YHfTaO6 (C2/c) | r2SCAN meta-GGA | conduction-band effective mass 1.75 m_e
monocalcium aluminate (P2_1/m) | r2SCAN meta-GGA | conduction-band effective mass 1.42 m_e
Si7O13 (P21) | r2SCAN meta-GGA | conduction-band effective mass 0.91 m_e
Te4S (P3221) | r2SCAN meta-GGA | conduction-band effective mass 0.30 m_e
AlCsTe2 (I-42d) | r2SCAN meta-GGA | conduction-band effective mass 0.71 m_e
AgGaHgSe3 (C222_1) | r2SCAN+rVV10 | conduction-band effective mass 0.14 m_e
Te2Cl (Pnma) | r2SCAN+rVV10 | conduction-band effective mass 1.34 m_e
BaCaO6Sr4 (C2/m) | r2SCAN meta-GGA | conduction-band effective mass 0.54 m_e
Ba3P4 (Fdd2) | r2SCAN+rVV10 | conduction-band effective mass 0.81 m_e
Cd8Cl2Te7 (Cm) | r2SCAN+rVV10 | conduction-band effective mass 0.17 m_e
vanadium monoxide (Pmmn) | r2SCAN+rVV10 | conduction-band effective mass 0.98 m_e
sodium bismuth sulfide (Fd-3m) | r2SCAN+rVV10 | conduction-band effective mass 0.36 m_e